Calculated properties

- amorphous SiO2 with 1.4 free OH per nm², ligand transfer O* + GeF4 → O-GeF3* + F*, which hands F to a top Si atom (originally bonded to 4 O), 1.45 nm² cell: r2SCAN+rVV10 (remark: not checked against measurements; a higher saddle may lie on the way; one patch of a glass that a learned potential made; the saddle covers only a later part of the step; the saddle covers only part of the step; the site is in a strained three-membered ring; the surface is metastable, as it has a lower form) reverse barrier 1.97 eV
- clean GaN(10-10) with its in-plane lattice constants changed by −1.5%, reaction NH3(g) → NH2* + H* (dissociative adsorption; NH2 goes to the Ga atom and H to the N atom) at two bonded surface atoms (bare Ga and bare N), surface cell area 1.28 nm²: rev-vdW-DF2//r2SCAN+rVV10 (remark: r2SCAN+rVV10 missed its lab check on barriers; a state may be no true minimum) reverse barrier 1.10 eV
- clean GaP(110), reaction Mg (adatom) + Ga (top layer) → Mg (top layer) + Ga (adatom) (an adatom's exchange into the top layer), 1.25 nm² cell: HSE06-D3(BJ)//r2SCAN+rVV10 (remark: not checked against measurements) reverse barrier 1.26 eV
- hydroxylated anatase TiO2(001) with 4.7 terminal OH/nm², reaction O-H* + SiH3(NiPr2) → O-SiH3* + HNiPr2 (first ligand exchange), surface cell area 1.28 nm²: r2SCAN+rVV10 (remark: this method missed its lab check on barriers; a barrierless path may exist; a higher saddle may lie on the way; the saddle covers only a later part of the step; the saddle covers only part of the step) reverse barrier (from the adsorbed products) 0.30 eV
- near-interfacial V_O in a stack of nitrided SiO2 on the polar basal planes of 4H-SiC, 2.3 Å into the amorphous SiO2 from interface 1, the Si face, (0001), of 4H-SiC against nitrided SiO2, total charge +1, reaction: Si-H-Si → Si-Si + H on a nearby anion: DFT-r2SCAN (remark: one path at one site in one model; a higher saddle may be missing; the products have a lower arrangement; not checked against measurements) reverse barrier 1.27 eV
- m-ZrO2(-111) surface hydroxylated with 4.5 bridge-bonded OH per nm², reaction OH* + CF3COOH → O2CCF3* + H2O (surface group's replacement), surface cell area 1.33 nm²: ωB97M-V//r2SCAN+rVV10 (remark: not checked against measurements; a barrierless path may exist; a higher saddle may lie on the way; a lower path may exist; the product isn't quite the equation's; the saddle covers only a later part of the step; the saddle covers only part of the step) reverse barrier (from the adsorbed products) 0.25 eV
- Si DB with Si_2O backbonding near the HfO2/Si(001) interface, 0.4 Å into the Si from interface 1, the upper (001) face of Si against HfO2, total charge 0, reaction: Si• + HCl → Si-Cl + H: HISS (remark: one path at one site in one model; the released atom ends up bonded, not free; an end point may not be fully relaxed; the climb out of an intermediate well exceeds this barrier; more than one step, with one saddle converged; the path dips below its end; the products have a lower arrangement; not checked against measurements) reverse barrier 0.97 eV
- Si(100)-(2×1), with one F on each dimer atom, etch step ClF(g) → Cl (on the site's own Si) + F (on a further Si and a further Si), with the surface's Si-Si parted (the first reaction of ClF near the Si-Si dimer bond of (*Si)2(*SiF)SiF), 1.18 nm² cell: rev-vdW-DF2//r2SCAN+rVV10 (remark: r2SCAN+rVV10 missed its lab check on barriers; another bond may react more easily) reverse barrier 3.57 eV
- As DB (backed by 2 Ga) near the Al2O3/GaAs(001) interface (As-terminated GaAs), 0.7 Å into the GaAs from interface 1, the upper As-terminated (001) face of GaAs against Al2O3, total charge +1, reaction: As-H → bare As + H in a nearby bond: DFT-HSE06 (remark: one path at one site in one model; a route with other bond changes is lower; the bonds that change differ from those named; not checked against measurements) reverse barrier 0.68 eV
- amorphous Ta2O5 with 4.7 OH per nm², reaction O-Hf(NMe2)3* + H2O → O-Hf(NMe2)2(OH)* + HNMe2 (co-reactant's ligand exchange; following O-H* + Hf(NMe2)4 → O-Hf(NMe2)3* + HNMe2; the grafted Hf is bonded to one O and one OH of the surface), 1.27 nm² cell: ωB97M-V//r2SCAN+rVV10 (remark: r2SCAN+rVV10 missed its lab check on barriers; a barrierless path may exist; a lower path may exist; one patch of a glass that a learned potential made; other bonds change too; the starting surface has a lower form) reverse barrier (from the adsorbed products) 1.22 eV, overall barrier (largest rise from any state to a later one, desorption included) 0.52 eV
- hydroxylated (110) face of rutile SnO2 with 4.7 terminal OH and 4.7 bridging OH per nm², reaction O-H* + SiMe3(NMe2) → O-SiMe3* + HNMe2 (first ligand exchange), surface cell area 1.29 nm²: RPBE//r2SCAN+rVV10 (remark: r2SCAN+rVV10 missed its lab check on barriers; a barrierless path may exist; a higher saddle may lie on the way; a lower path may exist; sensitive to the slab's thickness; the saddle covers only a later part of the step; the saddle covers only part of the step) reverse barrier (from the adsorbed products) 1.18 eV
- Ge(001)-(2×1):H surface, apart from the reacting sites, reaction SbH3(g) → SbH2* + H* (dissociative adsorption; SbH2 goes to the Sn atom and H to the Ge atom) at the two atoms of one dimer (bare Ge and bare Sn), surface cell area 2.56 nm²: HSE06-D3(BJ)//r2SCAN+rVV10 (remark: r2SCAN+rVV10 missed its lab check on barriers; one fragment hasn't reached its own site; other bonds change too) reverse barrier 1.40 eV
- Si•(Si₂Ge) dangling bond near the SiO2/Si0.5Ge0.5(001) interface with the Si0.5Ge0.5 held to the Si in-plane lattice, 0.8 Å into the Si0.5Ge0.5 from interface 2, total charge +1, reaction: Si-H + H on an anion → bare Si + H2: DFT-HSE06 (remark: one path at one site in one model; the H2 is bound to the site; this method missed its lab check) reverse barrier 0.27 eV
- regular Hf–O bond near the HfO2/Ge(001) interface, 1.8 Å into the amorphous HfO2 from interface 1, the upper (001) face of Ge against HfO2, total charge 0, reaction: among the atoms of Hf-O + H2O, a step that breaks Ge-Ge, O-Hf, O-Hf, Hf-O and O-H and forms Ge-O, Hf-O, Hf-O and O-H: RPBE (remark: one path at one site in one model; a more direct path may be much lower; an end point may not be fully relaxed; not checked against measurements) reverse barrier 2.37 eV
- amorphous Si2N2O with 1.7 NH2, 3.4 OH and 3.4 NH per nm², etch step (*NH)2(*O)Si(OH) + HCl(g) → (*NH)2SiCl(OH) + *OH (HCl breaking the Si-O back bond), at the Si that starts bonded to O at 1.62, O at 1.66, N at 1.70 and N at 1.73 Å, whose 1.66 Å bond breaks, 1.18 nm² cell: r2SCAN+rVV10 (remark: this method missed its lab check on barriers; a higher saddle may lie on the way; its edge-sharing tetrahedra may be unusually reactive; one patch of a glass that a learned potential made; one site of one small amorphous model; the saddle covers only a later part of the step; the saddle covers only part of the step; the surface is metastable, as it has a lower form) reverse barrier 0.98 eV
- Si dangling bond with one Ge, one O and one Si neighbour near the interface of HfO2/SiO2 on (001)-oriented Si0.5Ge0.5 strained to Si, 0.4 Å into the Si0.5Ge0.5 from interface 4, the lower (001) face of Si0.5Ge0.5 against SiO2, total charge 0, reaction: Si• + H2O → Si-OH + H: LC-ωPBE (remark: one path at one site in one model; the released atom ends up bonded, not free; not checked against measurements) reverse barrier 1.87 eV